Computed values

Calculations on LaBiTe3 [No. 160] with PBE yield a calculated least direct gap of 1.05 eV.
Calculations on GdPtCu2Zn2 [Cm] with r2SCAN+rVV10 yield a largest atomic moment of 7.07 μB, a magnetisation of 0.00 T, a size of the spin polarisation at Fermi level of 0.0 % and a lead of parallel spins over the best other order of -13 meV per magnetic atom.
With PBE, we obtain for PrW2B6 [Immm] a bulk modulus of 244 GPa.
Calculations on TiIrP [No. 186] with r2SCAN yield a density of 10.20 g/cm³, an energy above competing phases of 210 meV/atom and a cohesive energy of 5.98 eV/atom.
Calculations on CaAgI3 [No. 164] with r2SCAN yield a formation energy of -1.2 eV/atom.
With r2SCAN, we obtain for Cs3LaF6 [No. 148] a volume of 28 Å³/atom.
Calculations on CuNbCl6 [No. 146] with HSE06 yield a calculated band gap of 1.8 eV.
With HSE06, we obtain for K2PtSe2 [Immm] a magnetic moment of 0.0 μB/atom.